| crystal | space group | case | method | remark | result |
|---|---|---|---|---|---|
| orthorhombic Pb4CdS5 | Immm, no. 71 | neutral vacancy on the Pb sublattice (site 2 of 2), supercell size: 30 atoms | HSE06 | - | calculated widest band gap in the vicinity of the Fermi level 1.315 eV; calculated energy gap between occupied and unoccupied states 0.000 eV |
| tetragonal Ag8Sn | I4/mmm, no. 139 | - | HSE06 | doubtful | density of states N(E) averaged over approximately E_F ± 0.2 eV 0.195 states/eV per atom |
| trigonal Hf2TiSiC4 | P3m1, no. 156 | (11-20) face, 6.8 Å thick film | PBEsol | - | surface formation energy 1.75 J m-2 |
| rhombohedral Ba8Pt3S | R-3m, no. 166 | Sr replacing Ba (next to 2 Pt and 1 S), 3.12% Sr substitution | optB88-vdW | - | density of states N(E) averaged over approximately E_F ± 0.4 eV 0.680 states/eV per atom |
| Au3Ag | P-6m2 | (11-20) surface, 4.3 Å film | r²SCAN | - | surface formation energy 1.07 J m-2 |
| orthorhombic Ga3AlBAs5 | Imm2, no. 44 | (100) face, 7.7 Å thick film | r2SCAN+D3(BJ) | - | VBM depth below vacuum 4.98 eV |
| tetragonal SrAuCuSi2 | I-4m2, no. 119 | - | PET-OMAD-S (machine-learned potential) | - | Hill shear modulus 51.94 GPa; polycrystalline Young's modulus (Hill) 130.9 GPa; elastic tensor component C11 159.3 GPa; elastic tensor component C12 36.08 GPa; elastic tensor component C13 66.41 GPa; elastic tensor component C33 169.3 GPa |
| Ga3Al5P5As3 | Cm | neutral Ga vacancy (site 3 of 3), 32-atom cell | TASK | - | calculated widest band gap in the vicinity of the Fermi level 1.748 eV; calculated energy gap between occupied and unoccupied states 0.000 eV |
| Pd2Al | I4/mmm | (100) surface, 13.2 Å film | HSE06 | - | calculated E_gap 0.00 eV |
| stishovite (SiO2) | P42/mnm | Na substituting for Si, 25% Na | PBEsol+SOC | - | total magnetic moment per cell 3 μ_B; maximum local spin moment 0.582 μ_B; largest absolute orbital contribution to an atom's magnetic moment 0.003 μ_B |
| orthorhombic AuSb | Pnma, no. 62 | - | optB86b-vdW | doubtful: it includes the strain energy of another functional's geometry | formation energy from the elements -0.03 eV per atom |
| GaAsO4 | C2221 | (110) surface, 10.0 Å film | LAK | - | electron affinity (EA) 4.63 eV |
| trigonal NbMo2CrN4 | P3m1, no. 156 | B replacing N (next to 6 Mo), 1-in-16 replacement | PBEsol | - | substitutional energy 0.48 eV |
| monoclinic CdPb5S6 | C2/m, no. 12 | - | HSE06 | - | calculated density 7.247 g/cm³; ⟨d_NN⟩ 2.828 angstrom; a 7.240 angstrom; cell parameter along the b axis 12.44 angstrom; unit-cell parameter c 7.241 angstrom; β (conventional cell) 109.6 ° |
| Li3ZnSc8Ni4 | I4/mmm | - | r²SCAN | - | calculated density 3.922 g/cm³; ⟨d_NN⟩ 2.793 angstrom; a 6.404 angstrom; unit-cell parameter c 14.05 angstrom; mean separation ⟨d⟩ between lithium and its 12 closest neighbors 3.085 angstrom; mean separation ⟨d⟩ between zinc and its 12 closest neighbors 3.065 angstrom |
| rhombohedral ordered Mg0.5Hg0.5I | R-3m, no. 166 | (11-20) face, 8.2 Å thick film | AM05 | doubtful: the cells may differ in a second way, such as a distortion that only some of them made, so their differences needn't come from the stated change | electron affinity (EA) 1.97 eV |